Calculated properties

| compound | symmetry | functional | result |
|---|---|---|---|
| La2YPd4Sn3 | P-4m2 | r²SCAN | volume per atom 24 Å3/atom |
| PdTa$_2$Se$_6$ | #12 | r2SCAN+rVV10 | elastic tensor component C$_{44}$ 16.7 GPa; elastic tensor component C$_{55}$ 15.0 GPa; elastic tensor component C$_{66}$ 9.9 GPa; elastic tensor component C$_{15}$ 4.4 GPa; elastic tensor component C$_{25}$ 1.8 GPa; elastic tensor component C$_{35}$ 13.4 GPa |
| In$_3$Sc$_5$Sr | #193 | r²SCAN | In NQCC (absolute value) 108 MHz; highest pure quadrupole resonance frequency of indium 17.5 MHz |
| SnCr$_2$Rb$_2$Se$_6$ | #12 | r2SCAN+rVV10 shifted to the HSE06 gap | index of refraction at 589 nm for light polarized perpendicular to the ab-plane 2.69; a-axis refractive index at 589 nm 3.60; refractive index along the b axis at 589 nm 3.69 |